## PtAu$_5$ (P4/mmm)
PBEsol results
density of states within about 0.2 eV of the Fermi energy: 0.349 states/eV per atom